Calculated properties

Zn3CoFe8O16 (space group P-4m2) by HSE06 => energy of formation -1.70 eV per atom
CuAu-I In0.5Al0.5As, start: r²SCAN by G0W0 from r²SCAN => least direct gap by G0W0 from r2SCAN 1.72 eV, excess of the least direct gap over the band gap by G0W0 from r2SCAN 0.00 eV